DFT results

H₃PO₄-assisted Si-O hydrolysis step in aqueous etching of SiO₂ (modeled by the Si(OSiH₃)₂(OCH₃)-OSiH₃ cluster), 3 additional explicit H₂O, etchant at 1 mol L⁻¹, associative reaction path
functional: ωB97M-V/C-PCM//B3LYP-D4
remark: this method missed its lab check; the change with temperature is unreliable
log10 of the Eyring rate constant per bond (s⁻¹) at 80 °C and 1 M etchant: -7.3
log10 of the Eyring rate constant per bond (s⁻¹) at 160 °C and 1 M etchant: -5.8

the aqueous cleavage of the Si-N bond of SiF3-N(SiH3)2 (a cluster model of silicon nitride) by water (helped by H2PO4⁻), 3 further explicit waters, etchant at 1 mol/L, associative path
functional: LC-ωPBE-D3(BJ)/SMD//B3LYP-D4
remark: this method missed its lab check; the change with temperature is unreliable; another path, with a much lower barrier, may be taken instead; ωB97M-V's Si-N barriers are far below those from measured etch rates
log10 of the Eyring rate constant per bond (s⁻¹) at 80 °C and 1 M etchant: 5.3
log10 of the Eyring rate constant per bond (s⁻¹) at 160 °C and 1 M etchant: 5.5

aqueous etch step in which the Si-O bond of the Ga-silicate cluster Si(OH)₃-OGa(OH)₂(H₂O) is acid-hydrolyzed with H₃O⁺, 3 additional explicit H₂O, etchant at 1 mol L⁻¹, associative reaction path
functional: ωB97M-V/C-PCM//B3LYP-D4
remark: this method missed its lab check; the change with temperature is unreliable; the metal has fewer neighbors than in many solids, so may react far more easily than its film; the metal may hold too few waters; forms with a further bridge, which can be much lower, were left out
log10 of the Eyring rate constant per bond (s⁻¹) at 80 °C and 1 M etchant: 3.5
log10 of the Eyring rate constant per bond (s⁻¹) at 160 °C and 1 M etchant: 3.0

HBr-mediated Al–N bond scission in the AlN model cluster Al(OH)₂(H₂O)-NHAl(OH)₂(H₂O) in water, extra explicit H2O: 3, etchant: 1 mol/L, preassociated, pathway: direct, no adduct
functional: PBE0-D3(BJ)/SMD//B3LYP-D4
remark: this method missed its lab check; the change with temperature is unreliable; the metal has fewer neighbors than in many solids, so may react far more easily than its film; the metal may hold too few waters; ωB97M-V's barriers on metals are below measured ones; forms with a further bridge, which can be much lower, were left out
decadic logarithm of the Eyring–Polanyi rate per bond in s⁻¹ at 80 °C with the pre-formed etchant complex at 1 mol dm⁻³: 3.4

the aqueous cleavage of the Si-C bond of Si(CH2SiH3)F2-CH2SiH3 (a cluster model of SiC or SiCO) by HF, 3 further explicit waters, etchant at 1 mol/L, associative path
functional: PBE0-D3(BJ)/SMD//B3LYP-D4
remark: this method missed its lab check; the change with temperature is unreliable
log10 of the Eyring rate constant per bond (s⁻¹) at 80 °C and 1 M etchant: -11.7

the aqueous cleavage of the Ge-H bond of GeH2(SiH3)-H (a cluster model of SiGe) by HF2⁻, 3 further explicit waters, etchant at 1 mol/L, direct path with no adduct
functional: r²SCAN-D4/SMD//B3LYP-D4
remark: this method missed its lab check; the change with temperature is unreliable; ωB97M-V's barriers for Ge and SiGe are far above those from measured etch rates
log10 of the Eyring rate constant per bond (s⁻¹) at 80 °C and 1 M etchant: -5.8

breaking of the Y-O bond in a cluster model of Y₂O₃, Y(OH)₂(H₂O)-OY(OH)₂(H₂O), by aqueous H₂O₂ along a pathway that preserves the latter's O-O bond, 3 additional explicit water molecules, 1 M etchant, pathway in which the metal first binds the incoming group
functional: ωB97M-V/C-PCM//B3LYP-D4
remark: this method missed its lab check; the change with temperature is unreliable; the metal has fewer neighbors than in many solids, so may react far more easily than its film; the metal may hold too few waters; ωB97M-V's barriers on metals are below measured ones; forms with a further bridge, which can be much lower, were left out
log10 of the Eyring rate constant per bond (s⁻¹) at 80 °C and 1 M etchant: 2.8

aqueous cleavage of the Ge-O bond of GeH2(GeH3)-OH (a cluster model of germanium) by HF with H3O⁺, 3 additional explicit water molecules, 1 M preassociated etchant, associative pathway
functional: LC-ωPBE-D3(BJ)/SMD//B3LYP-D4
remark: this method missed its lab check; the change with temperature is unreliable; rough, as its top isn't a saddle
decadic logarithm of the Eyring–Polanyi rate per bond in s⁻¹ at 80 °C with the pre-formed etchant complex at 1 mol dm⁻³: 9.0

oxidative attack of the aqueous HO₂⁻ ion on the Ge–Si bond of Ge(OSiH₃)₃-SiH₃ (a model cluster for SiGe covered by its native oxide), with 3 extra water molecules treated explicitly, 1 mol L⁻¹ etchant, oxidation via a multistep mechanism
functional: PBE0-D3(BJ)/SMD//B3LYP-D4
remark: this method missed its lab check; the change with temperature is unreliable; another path, with a much lower barrier, may be taken instead; ωB97M-V's barriers for Ge and SiGe are far above those from measured etch rates
log10 of the Eyring rate constant per bond (s⁻¹) at 80 °C and 1 M etchant: 7.1

hydrolysis of the Si–N bond in the silicon nitride cluster model Si(OH)₃-NH₂ by water in aqueous solution, 1 further explicit water, in pure water, associative path
functional: r²SCAN-D4/SMD//B3LYP-D4
remark: this method missed its lab check; the change with temperature is unreliable; ωB97M-V's Si-N barriers are far below those from measured etch rates
log10 of the Eyring rate constant per bond (s⁻¹) in pure water at 80 °C: 4.4
log10 of the Eyring rate constant per bond (s⁻¹) in pure water at 160 °C: 4.4

aqueous GeF₃-H + HF reaction (Ge-H cleavage), 3 additional explicit H₂O, etchant at 1 mol L⁻¹, associative reaction path
functional: DLPNO-CCSD(T)/CBS//B3LYP-D4 plus ωB97M-V/SMD solvation
remark: this method missed its lab check; the change with temperature is unreliable; ωB97M-V's barriers for Ge and SiGe are far above those from measured etch rates
log10 of the Eyring rate constant per bond (s⁻¹) at 80 °C and 1 M etchant: -4.7

the aqueous cleavage of the Si-N bond of Si(NH2)2F-NHSiH3 (a cluster model of silicon nitride) by HF2⁻ with NH4⁺, 3 further explicit waters, etchant at 1 mol/L, its parts already together, associative path
functional: PBE0-D3(BJ)/SMD//B3LYP-D4
remark: this method missed its lab check; the change with temperature is unreliable; probably overstates the barrier, as another protonated group would leave first; another path, with a much lower barrier, may be taken instead; ωB97M-V's Si-N barriers are far below those from measured etch rates
decadic logarithm of the Eyring–Polanyi rate per bond in s⁻¹ at 80 °C with the pre-formed etchant complex at 1 mol dm⁻³: 4.6